Computed values

Ti (titanium) in R-3m, rhombohedral, -1.6% uniaxial strain along [1-100] / r2SCAN / cell parameter along the c axis: 21.13 Å / theoretical density: 4.607 g cm⁻³ / mean nearest-neighbour (NN) spacing: 2.869 Å / shortest Ti nearest-neighbour distance: 2.869 Å / longest Ti–neighbour distance in the first coordination sphere: 2.947 Å / strain averaged over the two transverse directions: 0.483 % [experimental value: unstrained Ti (P63/mmc): density = 4.5 g/cm³ (298 K)]
WCo5 in Cmmm / v2-sregTM / DOS near EF (about ±0.2 eV): 1.025 states/eV per atom / near-EF spin polarization: -39.70 % / largest atomic spin magnetic moment: 1.307 μ_B
C5N4 in R3c, rhombohedral, +4.5% shear strain between [1-100] and [11-20] / r2SCAN+D3(BJ) (remark: doubtful) / direction-averaged hole mass mh (harmonic mean): 2.706 m_0
C4Br6 in R-3m, at 4.5 GPa / HSE06+BSE / EB of the lowest-lying direct exciton: 0.934 eV / n(589 nm) with excitonic effects: 2.164